{"compound": "unsupported 8-cation-layer ZrO₂ (110) slab cleaved from the monoclinic P21/c phase", "system": "2 H₂O adsorbed on each surface per 39 Å² cell", "method": "PBEsol on r²SCAN+rVV10 geometries", "remark": "not checked against measurements", "relative energy (references: bulk monoclinic P21/c and free H₂O, 0 K) [meV per cation]": 34.4}
{"compound": "free-standing HfO₂ slab (parent phase: antipolar orthorhombic Pbca, orientation: (010), cation layers: 6)", "system": "orientation given for a 10.0 × 5.2 × 5.0 Å bulk cell, each surface carrying 5 adsorbed H₂O per 50 Å²", "method": "LDA on r²SCAN+rVV10 geometries", "remark": "not checked against measurements", "relative energy (references: bulk monoclinic P21/c and free H₂O, 0 K) [meV per cation]": -160.4, "energy of the parent bulk crystal relative to the bulk monoclinic (P21/c) phase [meV per cation]": 28.9}